Computed values

V3WAl (space group P-1)
functional: DFT-r2SCAN
ΔEf: -0.12 eV/atom

Pd5Au4In (space group P4/mmm)
functional: DFT-r2SCAN
ΔEf: -0.24 eV/atom

RbSr2RuO5 (space group Immm)
functional: DFT-r2SCAN
ΔEf: -2.19 eV/atom

RbCu(SeO4)2 (space group C2/m)
functional: DFT-r2SCAN
ΔEf: -0.85 eV/atom

TaRhPt3 (space group C2/c)
functional: DFT-r2SCAN
ΔEf: -0.58 eV/atom

RbP5 (space group Pmc21)
functional: r²SCAN+rVV10
ΔEf: -0.31 eV/atom

Ag6AlF8 (space group P-3m1)
functional: DFT-r2SCAN
ΔEf: -1.72 eV/atom

Cs2ReClF5 (space group I4mm)
functional: DFT-r2SCAN
ΔEf: -2.58 eV/atom

Ti2CrNiRh2Al2 (space group P-4m2)
functional: DFT-r2SCAN
ΔEf: -0.74 eV/atom

KOsOF4 (space group C2/m)
functional: DFT-r2SCAN
ΔEf: -2.24 eV/atom

NbAuBi (space group I4/mmm)
functional: DFT-r2SCAN
ΔEf: -0.08 eV/atom

NiRuPt2 (space group Pmmm)
functional: DFT-r2SCAN
ΔEf: -0.01 eV/atom

RbUCl4 (space group C2/c)
functional: r²SCAN+U
ΔEf: -2.23 eV/atom

Er3CoGaS7 (space group P63)
functional: DFT-r2SCAN
ΔEf: -1.73 eV/atom

AgBi5Nb4O18 (space group Cm)
functional: DFT-r2SCAN
ΔEf: -2.09 eV/atom

Tl2YP2S7 (space group C2/c)
functional: r²SCAN+rVV10
ΔEf: -0.89 eV/atom

Tl2Cd2(SO4)3 (space group P213)
functional: DFT-r2SCAN
ΔEf: -1.48 eV/atom

PdAuAl2 (space group P4/mmm)
functional: DFT-r2SCAN
ΔEf: -0.60 eV/atom

La2Ni4ZnAs3 (space group P-4m2)
functional: DFT-r2SCAN
ΔEf: -0.84 eV/atom

TlAgCdCl6 (space group P-31c)
functional: r²SCAN+rVV10
ΔEf: -1.04 eV/atom

Sc5TiAu6 (space group Immm)
functional: DFT-r2SCAN
ΔEf: -0.77 eV/atom

Ti4Co4Si7 (space group I4/mmm)
functional: DFT-r2SCAN
ΔEf: -0.70 eV/atom

Y2NiMnO6 (space group C2/m)
functional: r²SCAN+U
ΔEf: -2.81 eV/atom

Y2CrSbO7 (space group Imma)
functional: r²SCAN+U
ΔEf: -2.97 eV/atom

ScZn2 (space group P63/mmc)
functional: DFT-r2SCAN
ΔEf: -0.39 eV/atom

BaLaPt (space group P-3m1)
functional: r²SCAN+rVV10
ΔEf: -0.71 eV/atom

Sc5Bi3 (space group Pnma)
functional: DFT-r2SCAN
ΔEf: -0.71 eV/atom

LaC2 (space group C2/c)
functional: DFT-r2SCAN
ΔEf: -0.32 eV/atom
measured: LaC2 (I4/mmm): formation enthalpy = -17 kcal/mol (298 K)

Sc4CoNi2 (space group R-3m)
functional: DFT-r2SCAN
ΔEf: -0.32 eV/atom

Zr8Fe2Ni (space group C2/m)
functional: DFT-r2SCAN
ΔEf: 0.00 eV/atom

Ca2ReN3 (space group C2/c)
functional: DFT-r2SCAN
ΔEf: -0.95 eV/atom

K2AgCl4 (space group P4/mmm)
functional: r²SCAN+rVV10
ΔEf: -1.57 eV/atom